Computed values

PBEsol run on SnGeSe4 [P-42c], (101) surface, 5.0 Å film finished: E_vac − E_VBM = 5.89 eV